| Crystal | Symmetry | Functional | Result |
|---|---|---|---|
| Rb2MnU2Se6 | C2/m | r²SCAN+rVV10 | quadrupole coupling size (Mn) 7.24 MHz; highest NQR line (Mn) 1.98 MHz |
| Sr4ScIn5 | P4/mmm | r2SCAN | permittivity at 633 nm (ε1) -6.7; permittivity at 633 nm (ε2) 15 |
| YAuS2 | R-3m | r²SCAN+rVV10 | energy above hull 78 meV/atom; cohesive energy 5.04 eV/atom; density 5.53 g/cm³; formation energy with spin-orbit coupling -1.447 eV/atom |
| Ba2BiPdO6 | C2/m | r2SCAN | mean Bader charge (Ba) 1.60 e; mean Bader charge (Bi) 2.51 e; mean Bader charge (Pd) 1.10 e; mean Bader charge (O) -1.13 e |
| Au4AlGe | C2/c | r2SCAN | mean Bader basin volume (Au) 21.5 Å³; mean Bader basin volume (Al) 6.5 Å³; mean Bader basin volume (Ge) 15.5 Å³ |
| Na3MnH8 | I-42m | r2SCAN | energy above hull 4 meV/atom; cohesive energy 2.27 eV/atom; density 2.08 g/cm³ |
| Ti2CO | I41/amd | r2SCAN | bulk modulus 239 GPa |
| RbCoSeCl6 | P1 | r²SCAN+U+rVV10 | electron density of states mass 7.6 m_e; effective density of conduction states at 300 K 5.2e+20 per cm³; distance to the next conduction band of its spin 1.75 eV; hole mass 7.1 m_e; hole density of states mass 9.1 m_e; effective density of valence states at 300 K 6.9e+20 per cm³ |
| LiAg | I41/amd | r2SCAN | electrons per atom (filled shells, Ag 4d) 9.9; band centre from the Fermi level (filled shells, Ag 4d) -4.91 eV |
| K3Ce2ErS6 | C2/m | r²SCAN+rVV10 | electron density of states mass 1.5 m_e; effective density of conduction states at 300 K 4.8e+19 per cm³; distance to the next conduction band of its spin 0.05 eV; distance to the conduction bottom of the other spin 0.12 eV; hole density of states mass 14 m_e; effective density of valence states at 300 K 1.3e+21 per cm³ |
| NiAu4Zn3 | P4/mmm | r2SCAN | permittivity at 633 nm (ε1) -16; permittivity at 633 nm (ε2) 14 |
| GdSc3(BO3)4 | P-1 | r2SCAN | magnetic moment 0.35 μB per atom |